DFT results

At the PBEsol level, PdTl$_{2}$Cl$_{3}$Br (No. 38) (-0.8% axial strain in the [001] direction) shows a softest optical mode frequency at q = 0 (negative if unstable) of 33.55 cm-1, a ⟨ε$_{∞}$⟩ of 4.311 and a directionally averaged long-wavelength refractive index of 2.076.